Compound & Symmetry & System & Theory & Density of states within about 0.2 eV of the Fermi level [states/eV per atom] & Mean Fermi velocity [10⁵ m/s] \\
\hline
AuCu$_2$Al & P4/mmm, tetragonal & in the PdCu$_2$Al lattice & DFT (LDA) & 0.290 & 10.43 \\